Computed values

## adsorbed SiH₂Cl₂ on the clean (001) face of tetragonal W₂N (isostructural with β-Mo₂N), molecular adsorbate, areal density 0.68 nm⁻²
rev-vdW-DF2 results
remark: the surface is metastable, as it has a lower form; at best metastable, as a reacted form is lower in r2SCAN+rVV10
closest bonding distance of adsorbate Cl to surface W: 2.64 angstrom